Simulation summary

Compound, Space group, Case, Method, Cell volume per atom [Å3/atom]
C1 Se2, No. 64, at 0.5 gigapascals, LDA, 23.6